- TiNiRuIr (space group Pmmm, orthorhombic), Mössbauer hyperfine parameters of 193Ir: r²SCAN Ir isomer shift relative to Ir metal 1.43 mm/s
- AlH₅C₆OCl₂ (space group P1̄, triclinic): r²SCAN+rVV10 shear elastic modulus 5.1 GPa, Young's modulus E 13.4 GPa, Poisson ratio 0.31, calculated density 1.68 g/cm^3, bulk modulus of elasticity 11.4 GPa, universal elastic anisotropy (AU) 3.9
- Rb₂AuGaH₆ (space group Cm, monoclinic): r²SCAN density of states effective mass for electrons 4.6 mₑ, CB effective density of states at room temperature 2.5e+20 cm^-3, energy difference between the first and second conduction bands 0.27 eV, effective mass of a hole (m*h) 1.8 mₑ, density of states effective mass of holes 4.9 mₑ, NV (300 K) 2.7e+20 cm^-3
- K₂Dy₄Cu₄Se₉ (space group C2/m, monoclinic): r²SCAN shifted to the HSE06 gap refractive index at 589 nm for light polarized at 18° to a 2.80, b-axis refractive index at 589 nm 2.86, principal refractive index at 589 nm (axis inclined 38° to c) 2.99